Simulation summary

A Zn atom (bonded to 5 O at 1.93 to 2.14 Å) in InGaZnO4 (amorphous, low density, 5.53 g/cm³) (defect-free, melt-quenched sample 6) was studied in LAK on r²SCAN geometries (remark: such values missed their lab check; a learned potential made the glass), where its ⁶⁷Zn NMR quadrupolar coupling parameter C_Q equals 17.7 MHz.
A Zn atom (neighbours O at 1.87, 1.93, 2.04 and 2.14 Å; nearest metal Ga at 2.83 Å; 2.54 Å from the defect) at an O vacancy (charge +2; the missing O was bonded to 1 Ga and 2 Zn; nearest metals Zn at 2.1 Å, Ga at 2.5 Å, Zn at 2.5 Å, Ga at 2.6 Å and Ga at 3.7 Å) in amorphous Ga-Zn oxide (Ga:Zn = 1:2) was studied in DFT (r2SCAN) (remark: such values missed their lab check; a learned potential made the glass), where its ⁶⁷Zn NMR quadrupolar coupling parameter C_Q equals 28.0 MHz and its EFG asymmetry parameter η equals 0.82.
A Zn atom (bonded to 4 O; 3.31 Å from the defect) at interstitial H (charge -1; as H on metal; nearest metals Zn at 1.7 Å, Zn at 1.8 Å, Ga at 2.5 Å, Zn at 3.1 Å and Ga at 3.3 Å) in amorphous GaZnO_x (Ga/Zn = 1/1) was studied in DFT (r2SCAN) (remark: such values missed their lab check; a learned potential made the glass; usually not the lowest form at this charge), where its ⁶⁷Zn NMR quadrupolar coupling parameter C_Q equals -25.4 MHz and its EFG asymmetry parameter η equals 0.52.
Within HSE06 on r²SCAN geometries, a Zn atom (with a share of the trapped electrons; neighbours O at 1.90, 2.03 and 2.14 Å; nearest metal In at 2.45 Å; 2.64 Å from the defect) at interstitial H (charge -1; as a hydroxyl; nearest metals Ga at 2.5 Å, Zn at 2.6 Å, Zn at 2.6 Å, In at 2.6 Å and Zn at 2.7 Å) in amorphous In-Ga-Zn oxide (In:Ga:Zn = 1:1:4) (remark: such values missed their lab check; a learned potential made the glass; it may ionize in a larger cell; metals trap two of the electrons, and in HSE06 such forms are almost never as stable as charge +1) is found to have a ⁶⁷Zn NMR quadrupolar coupling parameter C_Q of -31.9 MHz and an EFG asymmetry parameter η of 0.64.
Within HSE06 on r²SCAN geometries, a Zn atom (bonded to 3 O; to 4 O without the defect; 1.70 Å from the defect) at an O vacancy (charge 0; the missing O was bonded to 1 In and 3 Zn; nearest metals In at 1.5 Å, Zn at 1.7 Å, Zn at 2.4 Å, Zn at 2.4 Å and In at 3.4 Å) in amorphous InZnO_x (In/Zn = 1/1) (remark: such values missed their lab check; a learned potential made the glass) is found to have a ⁶⁷Zn NMR quadrupolar coupling parameter C_Q of 13.0 MHz.
Within DFT (r2SCAN), a Zn atom (bonded to 4 O; to 5 O without the defect; 2.65 Å from the defect) at an O vacancy holding one H (charge -1; as H on metal; the missing O was bonded to 1 In and 3 Zn; nearest metals Zn at 1.5 Å, Zn at 1.7 Å, Zn at 1.8 Å, Zn at 2.6 Å and Zn at 2.9 Å) in amorphous InZnO_x (In/Zn = 1/3) (remark: such values missed their lab check; a learned potential made the glass; metals trap two of the electrons, and in HSE06 such forms are almost never as stable as charge +1) is found to have a ⁶⁷Zn NMR quadrupolar coupling parameter C_Q of 19.5 MHz and an EFG asymmetry parameter η of 0.82.
Within LAK on r²SCAN geometries, a Zn atom (bonded to 5 O; to 4 O without the defect; 2.15 Å from the defect) at an O vacancy (charge +2; the missing O was bonded to 2 In and 2 Zn; nearest metals Zn at 2.1 Å, In at 2.4 Å, In at 2.5 Å, Zn at 2.5 Å and In at 3.2 Å) in a-In–Ga–Zn–O with cation ratio In:Ga:Zn = 3:1:2 (remark: such values missed their lab check; a learned potential made the glass) is found to have a ⁶⁷Zn NMR quadrupolar coupling parameter C_Q of 13.9 MHz.
A Zn atom (bonded to 4 O at 1.92 to 2.02 Å) in a-In–Ga–Zn–O with cation ratio In:Ga:Zn = 1:1:2 (defect-free, melt-quenched sample 4) was studied in DFT (r2SCAN) (remark: such values missed their lab check; a learned potential made the glass), where its ⁶⁷Zn NMR quadrupolar coupling parameter C_Q equals 22.5 MHz and its EFG asymmetry parameter η equals 0.33.